Simulation summary

InAl3P4 (space group P3m1) | B1WC | atomic volume: 21 Å³/atom
CoNi4 (space group Immm) | GGA-PBEsol | magnetic moment: 0.8 μ_B/atom
CuScY (space group I4mm) | GGA-PBEsol | softest optical mode frequency at q = 0 (negative if unstable): 112.8 cm⁻¹
ordered InSn0.5Ge0.5Se2 (space group P2/m) | GGA-PBEsol | bulk modulus B_0: 60 GPa
BaGeSiZn2 (space group Imm2) | GGA-PBEsol (remark: without LO-TO splitting) | ω_max(Γ): 258 cm⁻¹
α-magnesium chloride, shear strain of +3.6% between the [1-100] and [11-20] directions | HSE06+D3 | average distance from each atom to its closest neighbor: 2.474 Å | d_min(Mg–first shell): 2.474 Å | maximum distance from Mg to its first-shell neighbors: 2.523 Å
MgLaCu2 (space group Fm-3m) | HSE (remark: without LO-TO splitting) | ω_max(Γ): 194 cm⁻¹
MgZn2S2Te (space group P3m1) | r²SCAN | m_e*: 0.20 m_e
Mn6NbTa2V3 (space group Cmmm), (010) in-plane biaxial strain of +3%, no out-of-plane cell relaxation | GGA-PBEsol | softest optical mode frequency at q = 0 (negative if unstable): 103.1 cm⁻¹
AsIn2PSe6Te2 (space group P1) | r²SCAN50 | theoretical band-gap energy: 3.3 eV
TiMoGe2Si2 (space group Amm2) | SevenNet-l3i5 (machine-learned potential) | ΔH_f: -0.3 eV per atom
ordered K0.5Na0.5SnCl3 (space group R3) | SG4 (remark: doubtful: it includes the strain energy of another functional's geometry) | ΔH_f: -1.3 eV per atom